Q: What does HSE06 give for interstitial Co in B-Ta2O5 in C2/c (remark: further charges may be stable)?
A: The (4+/3+) charge transition level above the VBM is 0.44 eV, the (4+/3+) charge transition level below the CBM is 4.27 eV, the (3+/2+) charge transition level above the VBM is 1.55 eV, the (3+/2+) charge transition level below the CBM is 3.16 eV, the (2+/+) charge transition level above the VBM is 3.71 eV and the (2+/+) charge transition level below the CBM is 0.99 eV.

Q: What does HSE06 give for a Cu-on-Sr antisite in Sr4Cu2O7 in P2_1/c (reduced coordinates (0.29, 0.22, 0.21), position 4e)?
A: The (+/0) charge transition level above the VBM is 0.31 eV and the (+/0) charge transition level below the CBM is 1.86 eV.

Task: estimate the HSE06 result for a S-on-F substitution in pentafluorophenylsilver in Cmcm (Wyckoff position 8g (0.24, 0.4, 0.25)).
Answer: (0/−) charge transition level above the VBM 1.80 eV and (0/−) charge transition level below the CBM 2.19 eV

Q: What does HSE06 give for an interstitial H atom in CuAlSeS in I2_12_12_1?
A: The (+/−) charge transition level above the VBM is 1.07 eV and the (+/−) charge transition level below the CBM is 1.55 eV.

Q: What does HSE06 give for P on S's site next to a vacancy of Mo in 2H-MoS2 in P63/mmc (remark: P_S–v_Mo(0) can rearrange into a lower defect; P_S–v_Mo(-1) can rearrange into a lower defect; P_S–v_Mo can rearrange into a lower defect)?
A: The (0/−) charge transition level above the VBM is 0.30 eV and the (0/−) charge transition level below the CBM is 1.14 eV.

Q: What does r²SCAN with HSE06 band edges give for a Cd-site vacancy in CdGaAsS in R3m (remark: further charges may be stable)?
A: The (−/2−) charge transition level above the VBM is 0.86 eV and the (−/2−) charge transition level below the CBM is 0.53 eV.

Q: What does PBE0 give for a complex of an Y-on-Hf substitution and an Al-on-Hf substitution in monoclinic hafnium dioxide (remark: the host may rearrange around Al_Hf–Y_Hf(0))?
A: The (0/2−) charge transition level above the VBM is 1.85 eV.

Q: What does HSE06 give for a P-on-S substitution in KDyS2 in R-3m (remark: further charges may be stable; 4f levels left out)?
A: The (3+/+) charge transition level above the VBM is 0.61 eV, the (3+/+) charge transition level below the CBM is 2.61 eV, the (+/0) charge transition level above the VBM is 0.99 eV, the (+/0) charge transition level below the CBM is 2.22 eV, the (0/−) charge transition level above the VBM is 1.30 eV and the (0/−) charge transition level below the CBM is 1.92 eV.